Calculated properties

Ni₃Cu₂(001) in #139
functional: RPBE
hydrogen adsorption energy calculated with the RPBE functional: 0.01 eV
OH adsorption energy using the revised PBE functional of Hammer, Hansen and Nørskov: 0.24 eV
RPBE ΔΔE_ads (H − OH): -0.24 eV

Ni2Pt8Cu3Zn2Al in P4/mmm, (101) surface
functional: RPBE
hydrogen adsorption energy calculated with the RPBE functional: -0.44 eV
OH adsorption energy using the revised PBE functional of Hammer, Hansen and Nørskov: 0.01 eV
RPBE ΔΔE_ads (H − OH): -0.45 eV

MgCd₂Se₃(010) in #44
functional: RPBE
remark: relaxed again to a volume 8% larger than its try's
hydrogen adsorption energy calculated with the RPBE functional: 1.43 eV

CrSi2-type NbGe₂(112̄1), slab: large
functional: RPBE
hydrogen adsorption energy calculated with the RPBE functional: -0.01 eV